Calculated properties

According to r²SCAN+rVV10, Si2H6 adsorbed on Si0.5Ge0.5(100)-(2×1), with one Cl on each dimer atom (1.22 nm² cell) (remark: a lower, reacted state exists; one random arrangement of the alloy) has a shortest silicon–chlorine distance, from the molecule to the surface of 3.65 Å.